DFT results

compound, symmetry, theory, bandgap calculated with spin–orbit coupling (SOC) [eV]
La5PdTe4, "I4/mmm, No. 139", r2SCAN+rVV10, 0.00